As1 B2 In2 P3 [Fmm2] | PBE | mean nearest-neighbour (NN) distance of phosphorus for a coordination number of 2 2.077 Å